First-principles data

When Hf3Ge3N8 [R3] is calculated with DFT-PBEsol (remark: doubtful), the hole mass (harmonic mean over directions) is 1.574 m_e. When GaInO3 [Cm] is calculated with vdW-DF-C09 (remark: doubtful), the hole mass (harmonic mean over directions) is 3.711 m_e. When ordered GeS0.5Se0.5 [P2_1/m] is calculated with rev-vdW-DF2, the hole mass (harmonic mean over directions) is 0.485 m_e. We ran rSCAN on ordered Sc0.5Al0.5N [P-6m2] (on the lattice of GaAlN2) and found that its hole mass (harmonic mean over directions) is 0.393 m_e. We ran DFT-r2SCAN on LaNaCs2Cl6 [P4/mmm] (at 8 GPa) (remark: doubtful) and found that its hole mass (harmonic mean over directions) is 3.472 m_e. When Na2GeO3 [Cmc2_1] is calculated with PBE+D3, the hole mass (harmonic mean over directions) is 3.315 m_e. We ran DFT-PBE on spinel In2ZnS4 and found that its hole mass (harmonic mean over directions) is 0.913 m_e. We ran DFT (LDA) on Cs2Ag2TiS4 [P42/mcm] and found that its hole mass (harmonic mean over directions) is 0.540 m_e. We ran mBJ on AgHgAsS3 [Cc] (-0.5% biaxial strain in the (001) plane) and found that its hole mass (harmonic mean over directions) is 1.320 m_e. We ran DFT-PBEsol on Pb2Cs2Br3I3 [Pmmm] and found that its hole mass (harmonic mean over directions) is 0.120 m_e, its shear modulus (Hill average) is 7.93 GPa and its Young's modulus (Hill average) is 20.89 GPa. We ran DFT (LDA) on NbLuP2I2 [Pm] (+1.5% biaxial strain in the (100) plane) (remark: doubtful) and found that its hole mass (harmonic mean over directions) is 2.433 m_e. We ran DFT-PBE on beta-Si3N4 (+4.5% shear strain between [1-100] and [11-20]) and found that its hole mass (harmonic mean over directions) is 1.047 m_e, its energy relative to the unstrained cell is 7.369 meV/atom and its shear stress is 4.920 GPa.